First-principles data

- isolated Ti adatom on Cu(100): r²SCAN+rVV10 (remark: this method missed its lab check on metal adatoms) adsorption energy from the free atom (negative if bound) -3.450 eV
- Ir adatom (single) on Ir(111), top layer Ir_3Bi in composition: r²SCAN+rVV10 (remark: this method missed its lab check on metal adatoms; the adatom is metastable, as it's lower once it enters or rearranges the surface; the added element's arrangement is assumed) adsorption energy from the free atom (negative if bound) -5.359 eV
- one W adatom on the Ru(0001) surface biaxially compressed by 1.5%: r²SCAN+rVV10 (remark: this method missed its lab check on metal adatoms) adsorption energy from the free atom (negative if bound) -6.695 eV
- individual iridium atom adsorbed on W(110) bearing a (2×1) adlayer of oxygen in threefold-coordinated hollows at half-monolayer coverage: RPBE (remark: the same calculation in r2SCAN+rVV10 missed its lab check on metal adatoms) adsorption energy from the free atom (negative if bound) -5.932 eV
- isolated Ru adatom on Nb(100): DFT (PBEsol) (remark: the same calculation in r2SCAN+rVV10 missed its lab check on metal adatoms) adsorption energy from the free atom (negative if bound) -8.443 eV
- Ir adatom on bare InAs(110): HSE06+D3(BJ)//r²SCAN+rVV10 (remark: the same calculation in r2SCAN+rVV10 missed its lab check on metal adatoms; the adatom is metastable, as it's lower once it enters or rearranges the surface; it lies within the top layers, so is no ordinary adatom) adsorption energy from the free atom (negative if bound) -4.641 eV
- a single Co adatom on one layer of pseudomorphic Ag on Pt(111): r²SCAN+rVV10 (remark: this method missed its lab check on metal adatoms; the slab's magnetism may be an artefact; the added element's arrangement is assumed) adsorption energy from the free atom (negative if bound) -2.815 eV
- a single Mo adatom on Ta(110) with Pt in a quarter of its top layer: r²SCAN+rVV10 (remark: this method missed its lab check on metal adatoms; the added element's arrangement is assumed) adsorption energy from the free atom (negative if bound) -4.802 eV